DFT results

MgY₂ScN in P4/mmm / DFT-PBEsol (remark: without LO-TO splitting) / highest optical phonon frequency at Γ 419 cm^-1
Na₂TlInBr₄ in P2/m, +3% strain along [100], no Poisson relaxation / DFT-PBEsol / strain energy 2.319 meV per atom / tension-positive uniaxial stress 0.788 GPa